At the DFT (PBEsol) level, Li incorporated on the In sublattice in rhombohedral ZnInGaO4 [R3m] (ordered cell, defect charge -2) (remark: rough, as an atom is too loosely held to be harmonic) shows a stretching force constant between lithium and each of its 3 nearest oxygen atoms of -0.5 eV/Å² and a Li–O stretching force constant for the 4th to 6th nearest O atoms of -0.7 eV/Å².